LAK on r2SCAN geometries predicts that an O atom (bonded to 3 In at 2.07 to 2.14 Å) in amorphous In-Zn oxide (In:Zn = 1:1) (defect-free, quenched sample 6) (remark: such values missed their lab check; a learned potential made the glass) has a ¹⁷O quadrupole coupling C_Q (eQV_zz/h) of 4.59 MHz.
ωB97X-D3(BJ) gives the gas-phase protolysis SiBr3NH2 + NH3 → SiBr2(NH2)2 + HBr a Si–Br interatomic distance for the bond that reacts in the first reactant of 2.19 Å, a MBO of the reacting Si–Br bond in reactant 1 of 1.21, a Hirshfeld charge of Si in the first reactant of 0.32 e, a length of the hydrogen–nitrogen bond that reacts in the second reactant of 1.01 Å and a Mayer bond order (MBO) of the reactive H–N bond in the second reactant of 1.00.
r2SCAN with HSE06 band edges gives a cadmium-on-magnesium substitution in Al$_{2}$MgO$_{4}$ spinel (at the chemical-potential limit giving the lowest formation energy, Δμ(Cd) = 0 eV, Δμ(Mg) = -3.73 eV (elemental references)) (remark: not checked against measurements) a defect formation energy of the 0 charge state for E$_{F}$ at the valence band edge of 0.37 eV, a defect formation energy of the -1 charge state for E$_{F}$ at the valence band edge of 7.88 eV and a defect formation enthalpy with the Fermi energy at midgap of 0.37 eV.
unimolecular rate theory on ωB97M(2)//PBE0-D3(BJ) predicts that gaseous CH3CH2NH2 (10 Pa in a N$_{2}$ background of 100 Pa) (remark: the same calculation in ωB97M-V missed its lab check on main-group rates) has a decadic logarithm of the overall unimolecular decomposition rate by single-step reactions, in s⁻¹, at 100 °C of -26.8, a decadic logarithm of the overall unimolecular decomposition rate by single-step reactions, in s⁻¹, at 200 °C of -18.3, a decadic logarithm of the overall unimolecular decomposition rate by single-step reactions, in s⁻¹, at 300 °C of -12.6, a decadic logarithm of the overall unimolecular decomposition rate by single-step reactions, in s⁻¹, at 400 °C of -8.3 and a T at which k$_{uni}$,tot = 0.01 s⁻¹ (one-step decomposition) of 640 °C.
r2SCAN+rVV10 predicts that the ligand transfer F* + SiCl3(CH3) → Cl* + SiFCl2(CH3), which hands Cl to a top Al atom (originally bonded to 4 F and 2 O) on amorphous AlOF (1.39 nm² cell) (remark: one site of one small amorphous model; the starting site has a lower form) has a ZPE correction to E$_{a}$ (from the adsorbed state) of -0.01 eV, a change in zero-point energy from the separated reactants to the transition state of 0.01 eV, a ZPE correction to the adsorption energy before reaction of 0.02 eV and a change in zero-point energy from the separated reactants to the separated products of 0.00 eV.
RPBE//rev-vdW-DF2 gives the reaction N2H4* → 2 NH2* on Ru(0001) precovered with 1.3 dmbd per nm² (1.59 nm² cell, dmbd: 2,3-dimethylbutadiene) (remark: any barrier to entering the layer is left out) an E$_{a}$,app (from the gas-phase reactant) of -0.11 eV.
DFT (PBEsol) gives B diffusion along the Σ13 (431)[-111] symmetric tilt grain boundary in bcc W (remark: the same calculation in r2SCAN missed its lab check) a ΔE$_{sub}$ of B relative to the most stable B state there of 1.65 eV and a relative energy of interstitial B, referenced to the most stable B state there of 0.00 eV.
r2SCAN+rVV10 predicts that the ligand transfer F* + CH3COCl → Cl* + CH3COF, which hands Cl to a top Ga atom (originally bonded to 3 F and 2 O) on F-terminated β-Ga$_{2}$O$_{3}$(010) (11.6 F/nm²) (lateral cell area of 1.37 nm²) (remark: this method missed its lab check on barriers; a lower path may exist; a more strongly bound state lies off this path; the barrier may be largely the molecule's release from another site; the ligand ends on another atom; the saddle covers only part of the step; the surface is metastable, as it has a lower form) has an E$_{a}$,overall (largest rise from any state to a later one, incl. desorption) of 0.70 eV.
RPBE//rev-vdW-DF2 gives the reaction MoH2Cp2* → MoH2(cyclo[CCHCHCHCH])(Cp)* + H* on Si-terminated tetragonal MoSi2(112) precovered with 7.3 H per nm² (simulation cell of 1.65 nm² in the surface plane) an E$_{a}$,app (from the gas-phase reactant) of 1.49 eV.
HSE06-D3(BJ)//r2SCAN+rVV10 with a ωB97M-V cluster correction predicts that the etch step (*Ge)(*GeH)GeF2 + HCl(g) → (*GeH)GeClF2 + *GeH (HCl breaking the Ge-Ge back bond; once the site has reacted with 1 HF) on Ge(110) with a single hydrogen atom chemisorbed on each first-layer germanium atom (periodic slab with a lateral area of 1.36 nm²) (remark: r2SCAN+rVV10 missed its lab check on barriers) has an activation energy from the adsorbed state of 2.11 eV, a saddle-point energy relative to the separated-reactant asymptote of 1.90 eV and a reverse barrier height of 2.60 eV.
transition-state theory on HSE06-D3(BJ)//r2SCAN+rVV10 gives the etch step *SbH + HBr(g) → Br (on 1 Ga) + *SbH-H (HBr splitting its H-Br bond; once the site has reacted with 1 HBr) on GaSb(110) (clean surface) (periodic slab with a lateral area of 1.58 nm²) (remark: not checked against measurements; a barrierless path may exist) a decadic logarithm of the barrier-crossing frequency per vacant site in s⁻¹ from the gas at 1 Torr and 250 °C of 4.0, a decadic logarithm of the barrier-crossing frequency per vacant site in s⁻¹ from the gas at 1 Torr and 600 °C of 3.7, a log10 of the rate constant in s⁻¹ for passage from the adsorbed state through the TS at 25 °C of 1.4, a log10 of the rate constant in s⁻¹ for passage from the adsorbed state through the TS at 250 °C of 6.4 and a log10 of the rate constant in s⁻¹ for passage from the adsorbed state through the TS at 600 °C of 9.1.
r2SCAN+rVV10 predicts that a C atom (bonded to 3 H and N; C-N 1.47 Å; one of 4 alike) of intact adsorbed Sn(NMe2)4 on bare C54-TiSi2(001) (coverage 0.64 per nm²) (remark: the thin slab distorts; the surface is metastable, as it has a lower form; partly dissociated, with a bond stretched by over 18%; at best metastable, as a reacted form is lower) has a minimum C–H bond length of 1.09 Å, a maximum C–H bond length of 1.10 Å and a vertical distance above the highest heavy atom of the adsorbate-free surface of 3.0 Å.
r2SCAN+rVV10//rev-vdW-DF2 gives loss of the acetylacetonate ligand from Al(acac)(CH$_{3}$)$_{2}$* giving Al(CH$_{3}$)$_{2}$* + acac* on Cu(111) (acac: acetylacetonate) (remark: the same calculation in rev-vdW-DF2 missed its lab check; DFT didn't follow the whole path) an activation energy from the adsorbed reactant of 1.29 eV and an E$_{a}$,app (from the gas-phase reactant) of 0.34 eV.
HSE06 ΔSCF on r2SCAN geometries gives an O atom (of a hydroxyl; neighbours Ga at 1.87 Å (which has 5 O), Ga at 2.03 Å (4 O); H at 0.970 Å; 0.97 Å from the defect) at interstitial H (charge -1; as a hydroxyl; nearest metals Ga at 2.4 Å, Ga at 2.6 Å, Ga at 2.7 Å, Zn at 3.0 Å and Ga at 3.2 Å) in amorphous Ga-Zn oxide (Ga:Zn = 5:1) (remark: a learned potential made the glass; metals trap two of the electrons; without the cell's charged background, about 0.2 eV higher per unit of positive charge) an oxygen 1s core-level binding energy minus its mean value in the film without defects of 0.49 eV.
HSE06 on r2SCAN geometries gives an In atom (bonded to 6 O; 3.29 Å from the defect) at interstitial H (charge -1; as H on metal; nearest metals Zn at 1.8 Å, In at 2.0 Å, In at 3.3 Å, In at 3.3 Å and In at 3.4 Å) in amorphous indium zinc oxide with an atomic In:Zn ratio of 5:1 (remark: such values missed their lab check, which had only other elements; a learned potential made the glass; usually not the lowest form at this charge) a ¹¹⁵In quadrupole coupling C_Q (eQV_zz/h) of 182 MHz.
hybrid DFT (HSE06) predicts that a complex of a sulfur-on-oxygen substitution and a tin-on-silicon substitution in alpha-quartz O$_{2}$Si (space group P3$_{2}$21, #154) (charge +1, spin 1/2, about C1 symmetry, nucleus: O with 1 Si at 1.62 Å and 1 Sn at 1.91 Å, 3.04 Å from the atom with the most spin) has a p-orbital spin population in the atom's PAW sphere of 0.021 electrons.
DFT (r2SCAN) gives an O atom (of a hydroxyl; neighbours Ga at 1.90 Å (which has 4 O), Ga at 2.15 Å (6 O), In at 2.59 Å (5 O); H at 0.986 Å; 0.99 Å from the defect) at interstitial H (charge +1; as a hydroxyl; nearest metals Ga at 2.3 Å, Ga at 2.7 Å, In at 2.7 Å, Ga at 2.8 Å and Ga at 2.9 Å) in amorphous indium gallium oxide with an atomic In:Ga ratio of 1:2 (remark: such values missed their lab check; a learned potential made the glass; includes a lasting rearrangement of the glass) a ¹⁷O quadrupole coupling C_Q (eQV_zz/h) of 5.80 MHz and an asymmetry parameter of the nuclear quadrupole interaction of 0.65.
LAK on r2SCAN geometries gives an O atom (bonded to 2 Ga and 2 Zn at 1.88 to 2.26 Å) in amorphous gallium zinc oxide with an atomic Ga:Zn ratio of 1:1 (defect-free, melt-quenched sample 5) (remark: such values missed their lab check; a learned potential made the glass) a ¹⁷O quadrupole coupling C_Q (eQV_zz/h) of 3.91 MHz.
ωB97X-D3(BJ) predicts that the transition state of the gas-phase reaction Ru(C2H5)Cp(CO)2 + Si(CH3)(OSiH3)3 → Ru(C2H5)(CH3)(CO)2 + Si(OSiH3)3(cyclo[CHCHCHCHCH]) (singlet path; second reactant: a molecular model of a methyl; surface modeled: a low-k organosilicate) (remark: another of the model's groups binds in the highest saddle, which may lie too low) has a length of the developing silicon–carbon bond of 1.91 Å and a Mayer's bond order for the nascent silicon-carbon bond of 0.95.
hybrid DFT (HSE06) predicts that S on N's site next to a vacancy of B in BN (space group F-43m) (in its lowest form at each charge) (remark: not checked against measurements) has a (-1/-2) defect level above the top of the valence band of 3.41 eV, a pressure coefficient of the (-1/-2) charge transition level with respect to the valence band edge of 17 meV/GPa and a d[E$_{C}$ − ε(-1/-2)]/dP of -14 meV/GPa.
HSE06 on r2SCAN geometries gives an O atom (bonded to 3 Ga; 3.66 Å from the defect) at interstitial H (charge +1; as a hydroxyl; nearest metals Ga at 2.3 Å, Ga at 2.5 Å, Ga at 2.7 Å, In at 2.9 Å and In at 3.1 Å) in amorphous indium gallium oxide with an atomic In:Ga ratio of 1:5 (remark: such values missed their lab check; a learned potential made the glass) a ¹⁷O quadrupole coupling C_Q (eQV_zz/h) of 4.20 MHz.
harmonic transition-state theory on rev-vdW-DF2 gives the surface dissociation step CH$_{3}$C(O)CC(CH$_{3}$)O* + * → CH$_{3}$CCC(CH$_{3}$)O* + O* on Co/Si-terminated CoSi$_{2}$(110) (remark: this method missed its lab check on barriers) a log10 of the backward rate constant in site⁻¹ s⁻¹ at 300 °C and unit coverages of -1.1.
hybrid DFT (HSE06) predicts that the nitrogen-vacancy–fluorine complex near the interface of SiO$_{2}$-capped polar Al$_{0.25}$Ga$_{0.75}$N (Al$_{0.25}$Ga$_{0.75}$N side of interface 1 with SiO$_{2}$ (Al$_{0.25}$Ga$_{0.75}$N(0001), metal polarity), distance 1.3 Å) (remark: one site in one model; its depth differs with its charge) has a total spin magnetisation in charge state 0 of 0.00 μB, a shortest bond distance from the F atom, to a neighbouring Al, charge state 0 of 1.753 Å and a q$_{IAO}$(F), charge state 0 of -0.48 e.
r2SCAN+rVV10 predicts that HfO$_{2}$ + 6.25 at.% Si + 6.25 at.% Ce (cation basis), orthorhombic Pbca, antipolar (0 GPa, Hf$_{28}$Si$_{2}$Ce$_{2}$O$_{64}$ quasirandom supercell, single configuration) (remark: not checked against measurements) has an energy referenced to the polar Pca21 structure of 13.0 meV per formula unit.